## Ce2Mo2C3 (space group C2/m)
DFT (r2SCAN) results
incompressibility: 146 GPa

## alphaII-vanadyl phosphate
DFT (r2SCAN) results
ΔE_f: -2.43 eV per atom
experimental value: VO(PO4) (phase not stated): formation enthalpy -1658.5 kJ/mol (298 K)

## CdZnSi2Sb4 (space group I-4)
hybrid DFT (HSE06) results
calculated bandgap energy: 0.98 eV

## 3R-molybdenum diselenide (space group R3m)
HSE06 with spin-orbit coupling results
minimum direct gap minus fundamental gap from HSE06 with spin-orbit coupling: 0.35 eV
decrease in the HSE06 bandgap on including SOC: 0.04 eV

## SrLaMgRuO6 (space group Pc)
DFT (r2SCAN) results
incompressibility: 149 GPa

## Ti5Si (space group R32), P interstitial defect (P_i)
DFT (r2SCAN) results
binding energy for single-P insertion: 0.24 eV
volume occupied by a single inserted P atom: 16.4 Å^3
change in total cell magnetisation on addition of one phosphorus atom: 1.55 Bohr magnetons

## D022 VNi3 (001) surface, treated as non-magnetic
DFT (r2SCAN) results
γ_surf: 2.88 J/m²

## Ba3(BO3)As (space group P63/mmc)
DFT (r2SCAN) results
density: 4.91 g cm⁻³
energy relative to competing phases: -42 meV per atom
cohesive energy (E_coh): 5.50 eV per atom

## Ca2Ge7O16 (space group P-4b2), Si interstitial defect (Si_i)
r2SCAN, against HSE06's band edges results
donor transition level below the conduction band minimum: 1.93 eV
distance of the deepest charge transition level from the closer band edge: 1.93 eV

## Ga2GeO5 (space group Pnnm)
DFT (r2SCAN) results
DOS effective mass of electrons m_de: 0.32 m0
m*_DOS,h: 6.07 m0
minimum energy separation to the next conduction band for states near the CBM: 2.66 eV
electron effective mass in the lightest direction: 0.31 m0
largest principal value of the conduction-band effective mass tensor: 0.33 m0
absolute CBM offset between spin channels: 0.00 eV

## zincospiroffite (Zn2Te3O8)
DFT (r2SCAN) results
ε_∞ (r2SCAN): 4.06

## La3PtSn3 (20-1) surface (space group C2/m)
DFT (r2SCAN) results
work function Φ: 2.51 eV

## β-PdCu (110) surface
the study of adsorption in HSE06+D4 (starting from r2SCAN's structures) results
energy of adsorption of hydrogen from D4-corrected HSE06: -0.75 eV
HSE06-D4 adsorption energy of CO: -1.91 eV
ΔΔE_ads(H − CO) with the D4-corrected HSE06 hybrid functional: 1.15 eV

## Ba3V2O3S4 (space group P63)
DFT (r2SCAN) results
ΔE_f: -2.42 eV per atom

## RhAsSe (210) surface (space group P213)
DFT (r2SCAN) results
γ_surf: 1.42 J/m²

## bismuth selenite (space group P21/c), Sn-on-Bi substitution (Sn_Bi)
the study of a defect (r2SCAN, against HSE06's band edges) results
defect formation enthalpy at mid-gap E_F under the growth conditions most favourable to the defect: 1.65 eV

## Tc2Ge (space group I4/mmm), (001) surface
DFT (r2SCAN) results
work function Φ: 4.82 eV

## zinc-blende MgSe (space group F-43m)
an optimally tuned hybrid with spin-orbit coupling results
calculated bandgap energy: 4.65 eV
experimental value: band gap 4.0 eV (zincblende)

## NaPd3B (space group P6/mmm)
DFT (r2SCAN) results
shear modulus μ: 24 GPa
E: 67 GPa

## Rb3Mo2Cl9 (11-20) surface (space group P63/mmc)
r2SCAN+U+rVV10 results
γ_surf: 0.21 J/m²

## tetragonal Nb5Ge3
DFT (r2SCAN) results
atomic volume: 16.8 Å^3/atom

## 1T-chromium ditelluride
rev-vdW-DF2 results
atomic volume: 25.3 Å^3/atom

## Hf2CuAl3 (space group R-3m)
DFT (r2SCAN) results
incompressibility: 134 GPa

## MgZnTe2 (space group P-4m2)
r2SCAN+rVV10 results
proportion of the equilibrium crystal habit covered by {001} faces: 5.2 %